{"formula": "rhombohedral Zr₁₅MoO₆N₁₈", "sg": "R3", "xc": "r²SCAN", "D_calc [g/cc]": 5.81, "E_hull (compound itself excluded from the hull) [meV/atom]": 26, "crystal binding energy relative to isolated atoms [eV per atom]": 6.98}
{"formula": "rhombohedral SrNdAlGeO₆", "sg": "R3", "xc": "r²SCAN", "D_calc [g/cc]": 6.56, "E_hull (compound itself excluded from the hull) [meV/atom]": 31}
{"formula": "triclinic Zn₂InAl₃Se₈", "sg": "P1", "xc": "r2SCAN+rVV10", "D_calc [g/cc]": 4.62, "E_hull (compound itself excluded from the hull) [meV/atom]": 9, "crystal binding energy relative to isolated atoms [eV per atom]": 3.68}
{"formula": "Zr4SnB2N2", "sg": "Pmmn", "xc": "r²SCAN", "D_calc [g/cc]": 6.84, "E_hull (compound itself excluded from the hull) [meV/atom]": 139, "crystal binding energy relative to isolated atoms [eV per atom]": 6.53, "electronic density of states at the Fermi level N(EF) [per eV per atom]": 0.35}
{"formula": "tetragonal Nb₃Te₂", "sg": "I4/mmm", "xc": "r2SCAN+rVV10", "D_calc [g/cc]": 7.86, "crystal binding energy relative to isolated atoms [eV per atom]": 5.48, "electronic density of states at the Fermi level N(EF) [per eV per atom]": 0.509}
{"formula": "orthorhombic Y₁₀Ge₅Sb", "sg": "Amm2", "xc": "r²SCAN", "D_calc [g/cc]": 5.57, "E_hull (compound itself excluded from the hull) [meV/atom]": 7, "crystal binding energy relative to isolated atoms [eV per atom]": 4.90, "electronic density of states at the Fermi level N(EF) [per eV per atom]": 0.55}
{"formula": "NiFe4Te4", "sg": "I4/m", "xc": "r²SCAN", "D_calc [g/cc]": 7.34, "E_hull (compound itself excluded from the hull) [meV/atom]": 44, "crystal binding energy relative to isolated atoms [eV per atom]": 3.70, "electronic density of states at the Fermi level N(EF) [per eV per atom]": 0.43}
{"formula": "tetragonal KTh₂O₂", "sg": "I4/mmm", "xc": "r2SCAN+rVV10", "D_calc [g/cc]": 5.81, "E_hull (compound itself excluded from the hull) [meV/atom]": 545, "crystal binding energy relative to isolated atoms [eV per atom]": 5.87, "electronic density of states at the Fermi level N(EF) [per eV per atom]": 0.70}